Computed values

the gas-phase reaction Al(CH3)ClI → AlCl + CH3I by rev-vdW-DF2//PBE0-D3(BJ) (remark: not checked against measurements) => molar enthalpy of reaction at 298 K 235.1 kJ mol⁻¹
gas-phase reaction AlH2(CH3) → Al(CH3) + H2 by CCSD(T)//PBE0-D3(BJ) (remark: the same calculation in ωB97M-V missed its lab check) => molar enthalpy of reaction at 298 K 112.1 kJ mol⁻¹
the gas-phase protolysis SiH2I2 + HCl → SiH2ClI + HI by CCSD(T)//ωB97X-D3(BJ) => enthalpy change from reactants to products at 298 K -11.5 kJ mol⁻¹
vapor-phase conversion of WOF₄ and AlH(CH₃)₂ into WH(O)F₃ and Al(CH₃)₂F by exchange of ligands by CCSD(T)//ωB97X-D3(BJ) (remark: not checked against measurements) => enthalpy change from reactants to products at 298 K -67.1 kJ mol⁻¹
gas-phase reaction P(NEtMe)3 → P(NHMe)(NEtMe)2 + C2H4 by ωB97M-V//PBE0-D3(BJ) (remark: not checked against measurements) => reaction enthalpy change, ΔH_rxn (298 K) 77.0 kJ mol⁻¹, ΔG (298 K, 1 bar) 27 kJ mol⁻¹, ΔG (500 K, 1 bar) -9 kJ mol⁻¹, ΔG (700 K, 1 bar) -44 kJ mol⁻¹
gas-phase reaction SiMe3Cl + HF → SiMe3F + HCl by r2SCAN-D4//PBE0-D3(BJ) => reaction enthalpy change, ΔH_rxn (298 K) -41.3 kJ mol⁻¹
gas-phase reaction Ir(hfac)3 + H2O → Ir(OH)(hfac)2 + Hhfac, hfac: hexafluoroacetylacetonato by ωB97M-V//PBE0-D3(BJ) (remark: not checked against measurements) => reaction enthalpy change, ΔH_rxn (298 K) 188.4 kJ mol⁻¹, ΔG (298 K, 1 bar) 165 kJ mol⁻¹, ΔG (500 K, 1 bar) 147 kJ mol⁻¹, ΔG (700 K, 1 bar) 130 kJ mol⁻¹
gas-phase reaction cyclo[CH(CH2CH3)CH2CH2CH2CH2CH2] → cyclo[CH2CH2CH2CH2CH2CH] + C2H5 by ωB97M-V//PBE0-D3(BJ) => molar enthalpy of reaction at 298 K 364.4 kJ mol⁻¹
gas-phase reaction cyclo[CH(SiH3)CHCHCHCH] → Cp + SiH3 by r2SCAN+rVV10//PBE0-D3(BJ) => molar enthalpy of reaction at 298 K 273.5 kJ mol⁻¹
gas-phase abstraction Ru(EtCp)(dmpd) + CH3 → Ru(CH3C(CH2)CHC(CH2)CH2)(EtCp) + CH4, dmpd: 2,4-dimethylpentadienyl by PW6B95-D3(BJ)//ωB97X-D3(BJ) (remark: the same calculation in ωB97M-V missed its lab check on transition metals' reaction enthalpies) => enthalpy change from reactants to products at 298 K -40.4 kJ mol⁻¹
gas-phase reaction TaF4(OiPr) → TaHF4 + Me2CO by PBE0-D3(BJ) (remark: not checked against measurements) => reaction enthalpy change, ΔH_rxn (298 K) 218.4 kJ mol⁻¹, ΔS(298 K, 1 bar) for the reaction 161 J/(mol K)
gas-phase reaction Rh(allyl)(chd) + NH3 → Rh(NH2)(chd) + propene, chd: 1,3-cyclohexadiene by PBE0-D3(BJ) (remark: not checked against measurements) => reaction enthalpy change, ΔH_rxn (298 K) 78.8 kJ mol⁻¹, ΔS(298 K, 1 bar) for the reaction 40 J/(mol K)
gas-phase ligand exchange Rh(C2H4)2Cp + AlCl3 → Rh(C2H4)2Cl + AlCpCl2 by PW6B95-D3(BJ)//ωB97X-D3(BJ) (remark: not checked against measurements) => enthalpy change from reactants to products at 298 K 128.0 kJ mol⁻¹
gas-phase reaction CH3C(CH3)C(CH3)CH3 → CH3C(CH3)CCH3 + CH3 by ωB97M-V//PBE0-D3(BJ) (remark: not checked against measurements) => molar enthalpy of reaction at 298 K 405.3 kJ mol⁻¹
gas-phase abstraction Mo(PhEt)2 + OH → Mo(cyclo[C(CHCH3)CHCHCHCHCH])(PhEt) + H2O, PhEt: ethylbenzene by PBE0-D3(BJ)//ωB97X-D3(BJ) (remark: the same calculation in ωB97M-V missed its lab check on transition metals' reaction enthalpies) => enthalpy change from reactants to products at 298 K -125.7 kJ mol⁻¹
gas-phase reaction cyclo[C(CH(CH3)2)CH2CH2C(CH3)CHCH] → cyclo[C(C(CH3)2)CH2CHC(CH3)CHCH] + H2 by ωB97M-V//PBE0-D3(BJ) (remark: not checked against measurements) => molar enthalpy of reaction at 298 K 112.9 kJ mol⁻¹